PtCu4Al2 in C2/m was studied in r²SCAN, from the optical spectrum, where its plasma energy of the free electrons equals 6.85 eV.